Simulation summary

HfNbTa2Ge2 (space group Cmcm)
functional: DFT (PBEsol)
average volume per atom: 17.4 Å³ per atom

CdTa3B8 (space group P6/mmm)
functional: hybrid DFT (HSE06)
average volume per atom: 10.0 Å³ per atom

Ga8N5P3 (space group P3m1)
functional: PET-OMat-S (machine-learned potential)
average volume per atom: 14.8 Å³ per atom

LaScNi2 (space group Amm2)
functional: DFT (PBEsol)
average volume per atom: 18.7 Å³ per atom